{"formula": "film of LiF(100) (Fm-3m) on PtO₂(110) (Pnnm)", "xc": "r2SCAN+rVV10 with HSE06 band edges", "hole barrier from LiF into PtO₂ [eV]": -3.31, "electron barrier from PtO₂ into LiF [eV]": 6.43}
{"formula": "film of MoS₂(0001) (P6₃/mmc) on BaGeO₃(001) (P2₁2₁2₁)", "xc": "r2SCAN+rVV10 with HSE06 band edges", "hole barrier from MoS₂ into BaGeO₃ [eV]": 1.36, "electron barrier from BaGeO₃ into MoS₂ [eV]": -2.70}
{"formula": "film of SrO(100) (Fm-3m) on Dy₂O₃(110) (Ia-3)", "xc": "r2SCAN+rVV10 with HSE06 band edges", "remark": "4f levels left out", "hole barrier from SrO into Dy₂O₃ [eV]": 0.708, "electron barrier from Dy₂O₃ into SrO [eV]": -0.00973}
{"formula": "film of SrTiO₃(100) (Pm-3m) on Si(100) (Fd-3m), lattice match 4", "measured": "the interface of Si with SrTiO3: conduction band offset = 0 eV (in size, photoemission); the interface of SrTiO3 with Si: valence band offset = 2.12 eV (in size, (001) face, photoemission)", "xc": "r2SCAN+rVV10 with HSE06 band edges", "hole barrier from SrTiO₃ into Si [eV]": -3.03, "electron barrier from Si into SrTiO₃ [eV]": -0.806}
{"formula": "film of NaBr(100) (Fm-3m) on CuRhO₂(01-12) (R-3m)", "xc": "r2SCAN+rVV10 with HSE06 band edges", "hole barrier from NaBr into CuRhO₂ [eV]": -2.18, "electron barrier from CuRhO₂ into NaBr [eV]": 0.865}
{"formula": "film of RbSmS₂(0001) (R-3m) on GdVO₄(100) (I4₁/amd)", "xc": "r2SCAN+rVV10 with HSE06 band edges", "remark": "4f levels left out", "hole barrier from RbSmS₂ into GdVO₄ [eV]": 3.70, "electron barrier from GdVO₄ into RbSmS₂ [eV]": 2.33}
{"formula": "film of PbSe(100) (Fm-3m) on MnO₂(100) (P4₂/mnm)", "xc": "r2SCAN+rVV10 with HSE06 band edges", "hole barrier from PbSe into MnO₂ [eV]": 1.76, "electron barrier from MnO₂ into PbSe [eV]": 0.301}
{"formula": "film of BeO(10-10) (P6₃mc) on ZnGeN₂(100) (Pna2₁)", "xc": "r2SCAN+rVV10 with HSE06 band edges", "hole barrier from BeO into ZnGeN₂ [eV]": -1.95, "electron barrier from ZnGeN₂ into BeO [eV]": 4.38}